Computed values

According to DFT-PBEsol, Ta3MoGa2C2 (No. 156) has a bulk modulus of 206 GPa.
According to DFT (r2SCAN), Pb2H2O2ClBr (No. 156) has a computed electronic band gap of 3.42 eV.
At the PET-MAD-S 1.6 (machine-learned potential) level, SrCaNCl (No. 160) shows a cell volume per atom of 21.1 Å³ per atom.
According to vdW-DF-cx+U, CdAgBi (No. 186) has a mean density of states in a window of roughly ±0.2 eV centred on E_F of 0.395 states/eV per atom.
At the DFT (r2SCAN) level, Rb4PbP2 (No. 166) shows a ρ_calc of 3.332 g cm⁻³, an average nearest-neighbor distance ⟨d_NN⟩ of 3.170 Å, a cell parameter a of 5.957 Å, a unit cell dimension c of 29.72 Å and an average nearest-neighbor distance at the 2-coordinate Pb site of 2.680 Å.
According to hybrid DFT (HSE06), Pb3Sn2Se4Te (No. 160) (remark: doubtful: the cell's symmetry or starting geometry may have kept it from a lower structure) has a computed electronic band gap of 0.48 eV.
At the hybrid DFT (HSE06) level, AuCu3 (P63/mmc) (on the lattice of PdCu3) shows a mean density of states in a window of roughly ±0.2 eV centred on E_F of 0.241 states/eV per atom.
At the DFT (r2SCAN) level, Ca2Zn2In (Immm) shows an E_form of -0.40 eV/atom.